Computed values

* amorphous ZrO$_2$ with a largely disordered Be$_3$Hf metal gate, with 7 interfacial O atoms per nm²: r2SCAN meta-GGA (remark: a learned potential made the glass) electrode work function (WF) after interface cleavage 4.030 eV